Computed values

formula & system & functional & remark & total electron-impact ionization cross section at 8 eV [Å²] & total electron-impact ionization cross section at 10 eV [Å²] & total electron-impact ionization cross section at 12 eV [Å²] & total electron-impact ionization cross section at 15 eV [Å²] & total electron-impact ionization cross section at 20 eV [Å²] & total electron-impact ionization cross section at 30 eV [Å²] \\
\hline
gaseous Hf(OtBu)2 & name: bis(tert-butoxo)hafnium & binary-encounter-Bethe (BEB) theory on G0W0 levels//ωB97X-D3(BJ) & not checked against measurements & 1.04 & 2.10 & 3.40 & 6.59 & 13.6 & 23.4 \\